DFT results

DFT-LDA run on yttrium platinum aluminum silicide (Y3PtAl3Si2) (space group No. 189) finished: formation enthalpy = -0.97 eV atom⁻¹
DFT (PBEsol) run on Lu2S (space group P63mc) finished: formation enthalpy = -1.28 eV atom⁻¹
vdW-DF3-opt2 run on ordered MoSi0.5Ge1.5 (space group No. 5) (remark: doubtful: it includes the strain energy of another functional's geometry) finished: formation enthalpy = -0.12 eV atom⁻¹
DFT-LDA run on intermetallic HfAg2 (space group No. 129) finished: formation enthalpy = -0.08 eV atom⁻¹
DFT-LDA run on Cu2Bi2O2SSe (space group P4mm) finished: formation enthalpy = -0.80 eV atom⁻¹
r2SCAN meta-GGA run on intermetallic Mo3In (space group No. 223) finished: formation enthalpy = 0.14 eV atom⁻¹
r2SCAN meta-GGA run on PtPdS4 (space group P21/c) (remark: doubtful: it includes the strain energy of another functional's geometry) finished: formation enthalpy = -0.38 eV atom⁻¹
HSE06 hybrid DFT run on B5N4As (space group No. 44) finished: formation enthalpy = -0.55 eV atom⁻¹
AM05 run on manganese iron boride (MnFeB2) (space group No. 38) finished: formation enthalpy = -0.52 eV atom⁻¹
optB88-vdW run on BiSb3SeTe5 (space group No. 160) (remark: doubtful: it includes the strain energy of another functional's geometry) finished: formation enthalpy = -0.18 eV atom⁻¹
PET-OMat-S (machine-learned potential) run on intermetallic AgCuGa2 (space group No. 119) finished: formation enthalpy = 0.02 eV atom⁻¹
MACE-MPA-0 (machine-learned potential) run on zirconium ruthenium silicide (ZrRu4Si3) (space group No. 123) finished: formation enthalpy = -0.66 eV atom⁻¹
HSE06 hybrid DFT run on Mg2Zn2Se3Te (space group No. 5) finished: formation enthalpy = -1.04 eV atom⁻¹
DFT (PBEsol) run on K4Sr4AsPBi2 (space group No. 107) finished: formation enthalpy = -0.69 eV atom⁻¹
rVV10 run on lead cadmium sulfide (PbCdS2) (space group No. 12) finished: formation enthalpy = -0.66 eV atom⁻¹
SevenNet-0 (machine-learned potential) run on gamma-Sr2GeSe4 finished: formation enthalpy = -1.32 eV atom⁻¹
OFR2 run on calcium scandium antimonide (CaScSb) (space group No. 129) finished: formation enthalpy = -0.88 eV atom⁻¹
DFT (PBEsol) run on intermetallic Mn2Fe3 (space group No. 12) finished: formation enthalpy = 0.07 eV atom⁻¹
SevenNet-0 (machine-learned potential) run on lanthanum zinc mercury silicide (La2Zn3Hg3Si2) (space group No. 5) finished: formation enthalpy = -0.36 eV atom⁻¹
r²SCAN+rVV10 run on In6P3NSb2 (space group No. 156) (remark: doubtful: it includes the strain energy of another functional's geometry) finished: formation enthalpy = -0.09 eV atom⁻¹
RPA@r²SCAN run on lithium tantalum nitride (LiTaN2) (space group No. 122) finished: formation enthalpy = -0.99 eV atom⁻¹
PET-OMat-S (machine-learned potential) run on lanthanum scandium selenide (LaScSe2) (space group No. 123) finished: formation enthalpy = -1.66 eV atom⁻¹
PET-OMAD-S (machine-learned potential) run on Rb2ZrCl2I4 (space group No. 12) finished: formation enthalpy = -1.56 eV atom⁻¹
r2SCAN meta-GGA run on Ca4SeS2Te (space group No. 47) finished: formation enthalpy = -2.23 eV atom⁻¹
DFT-LDA run on Zn4Hg2Se4TeS (space group No. 8) (remark: doubtful: it includes the strain energy of another functional's geometry) finished: formation enthalpy = -0.37 eV atom⁻¹
LAK run on intermetallic HfNbFe (space group No. 74) (remark: doubtful: it includes the strain energy of another functional's geometry) finished: formation enthalpy = 0.22 eV atom⁻¹
HSE06 hybrid DFT run on magnesium lead zinc sulfide (MgPb2Zn2S5) (space group No. 160) finished: formation enthalpy = -0.74 eV atom⁻¹
vdW-DF2 run on Li5H4F (space group No. 166) finished: formation enthalpy = -1.10 eV atom⁻¹
HSE06 hybrid DFT run on intermetallic Fe3SnAl2 (space group No. 123) (remark: doubtful) finished: formation enthalpy = 0.03 eV atom⁻¹
DFT (PBEsol) run on cesium sodium cadmium telluride (CsNaCdTe2) (space group No. 119) finished: formation enthalpy = -0.80 eV atom⁻¹
PET-OMat-S (machine-learned potential) run on lanthanum gold nitride (La3AuN3) (space group No. 123) finished: formation enthalpy = -1.21 eV atom⁻¹
LAK run on palladium platinum telluride (PdPtTe2) (space group No. 47) (remark: doubtful: it includes the strain energy of another functional's geometry) finished: formation enthalpy = -0.40 eV atom⁻¹